Calculated properties

1. Si: silicon with 1 O and 3 H added, in charge state −1, structure 8a909e: PBEsol energy from the start -0.66 eV